GGA-PBE run on RbBaNi4As4 in P4/mmm, #123 finished: calculated band gap Eg = 0.00 eV
HSE run on RbLaO2 in R-3m finished: calculated band gap Eg = 4.83 eV
HSE run on InO(NO3) in Pcca finished: calculated band gap Eg = 3.29 eV
HSE06+D3 run on Pb3LaO4I in Cmcm, #63 finished: formation energy per atom = -1.70 eV atom⁻¹
r²SCAN+rVV10 run on La2IrAu in Fm-3m, (331) surface finished: surface formation energy = 1.06 J m⁻²
r²SCAN run on Li3TaMoN4 in R3m, #160 finished: formation energy per atom = -0.91 eV atom⁻¹
r²SCAN+rVV10 run on NbN (niobium(III) nitride) in Fm-3m, #225 finished: total magnetic moment per atom = 0.00 μ_B/atom
r²SCAN run on 2.1% tensile-strained H/Si2/H slab with a hole sheet density of 25×10¹² cm⁻² finished: Stark shift of Eg = -6 meV, capacitive effective thickness = 1.70 nm
HSE (33% exact exchange) run on crystal of SnS grown at anion share 1 and a temperature of 700 °C, with sodium doping of 10^20.35 per cm³ finished: EA − EV = 0.00140 eV
HSE06, with the vacuum from r²SCAN+rVV10 run on TlBi4O4Cl7 in C2221, (010) surface finished: ionization potential from the HSE06 hybrid functional = 8.03 eV, EA (HSE06, most stable surface) = 5.18 eV
r²SCAN run on Zr5Ga2Si in Cmcm finished: density = 6.47 g/cm^3, signed distance to the hull of all other phases (positive above) = 8 meV/atom, E_coh per atom = 5.53 eV atom⁻¹, total DOS at the Fermi energy = 0.53 per eV per atom
HSE run on PtIrBrCl7 in C222, #21 finished: calculated direct band gap = 2.37 eV
GGA-PBE run on antiperovskite Sr3SnO finished: formation energy per atom = -1.51 eV atom⁻¹
r²SCAN+D4 run on NbO2F (niobium dioxide fluoride) in Pma2, #28 finished: total magnetic moment per atom = 0.00 μ_B/atom
GGA-PBE run on NbRh3 in Pm-3m finished: density = 11.32 g/cm^3, signed distance to the hull of all other phases (positive above) = 7 meV/atom, E_coh per atom = 6.58 eV atom⁻¹, total DOS at the Fermi energy = 0.56 per eV per atom
r²SCAN run on YCuTe2 in Pnma, #62 finished: V/N = 28.4 Å3/atom